| formula | space group | method | remark | hole mass (harmonic mean over directions) [m_e] |
|---|---|---|---|---|
| AlGaBAs3 | No. 44 | vdW-DF3-opt2 | - | 0.169 |
| MoLu2O6 | No. 121 | r2SCAN meta-GGA | doubtful | 2.097 |
| RbCs3OBr2 | No. 71 | DFT (PBEsol) | doubtful | 0.904 |
| Ga3Al2NP4 | Cm | r2SCAN+D3(BJ) | - | 0.295 |